SrTaNO2 (P4mm); SCAN; harmonic mean of the directional hole effective masses: 0.528 m_e
Sr2ScAuO6 (Fm-3m); HSE; volume per atom: 12.8 Å³ per atom
WSe3 (#221), biaxially strained by +2.4% in the (001) plane, cell otherwise fixed; GGA-PBEsol (remark: doubtful); ΔE vs. the undeformed cell: 18.42 meV per atom
HfFe5 (F-43m), +1.2% uniaxial strain along [110]; r²SCAN; density: 9.452 g/cm3; nearest-neighbor distance averaged over all atoms: 2.546 Å; shortest Fe–neighbor distance in the first coordination shell: 2.408 Å; longest Fe–neighbour distance in the first coordination sphere: 2.978 Å; mean transverse strain ε_trans: -0.301 %
Pt3LuB (#99); r²SCAN; ΔE_f: -0.98 eV/atom
CdNb2C (#194); HSE; computed E_gap: 0.00 eV
CsK4CuO2S (P4/mmm); HSE; ΔE_f: -1.07 eV/atom
Pt2Co5Mn (#139); HSE; ΔE_f: -0.46 eV/atom
Ni3Ba (#166); DFT-LDA; volume per atom: 18.0 Å³ per atom
Zn3PbTeSSe2 (#8); GGA-PBEsol; compression modulus: 46 GPa
TaLu3N4 (#65); PET-OMAD-S (machine-learned potential); isotropic shear modulus μ (Hill approximation): 145.5 GPa; Young's modulus (Voigt–Reuss–Hill average): 358.6 GPa; ν (Hill average): 0.233; longitudinal wave speed c_L in a polycrystal: 5.613 km/s; polycrystalline shear wave velocity: 3.314 km/s; θ_D^el: 478.3 K
NiCoLaP2 (#119), (001) biaxial strain, ε = +2%; PET-OMat-S (machine-learned potential); lowest optical phonon frequency at Γ (imaginary shown as negative): 113.9 cm^-1